Calculated properties

rev-vdW-DF2 run on Ag1 Al10 Cu1 (C2/m, #12) (remark: doubtful: it includes the strain energy of another functional's geometry) finished: formation energy referenced to the P-3m1 phases of AgAl5 and CuAl5 = 7.880 meV/atom